Calculated properties

crystal	space group	method	heat of formation [eV atom⁻¹]
Mo7B2	P4/mbm	DFT (r2SCAN)	0.08
triclinic Sr7Ta4V2O21	P1	DFT (r2SCAN)	-3.23
orthorhombic Ca2OSe	Pmmm	DFT (r2SCAN)	-2.66
rhombohedral BaRu2O5	R3m	DFT (r2SCAN)	-1.67
orthorhombic BaGeSi	Pnma	DFT (r2SCAN)	-0.53
triclinic Ag5PO4	P-1	r2SCAN+rVV10	-0.97
triclinic Co3B2	P-1	DFT (r2SCAN)	-0.19
Ca4P2Se	Cc	DFT (r2SCAN)	-1.62
triclinic MgMoF8	P-1	r2SCAN+rVV10	-3.03
orthorhombic Sr3Co2Rh2	Immm	DFT (r2SCAN)	-0.03
K2CuNbSe4	Fddd	HSEsol	-1.06
tetragonal WFeSi2	P4/nmm	DFT (r2SCAN)	-0.22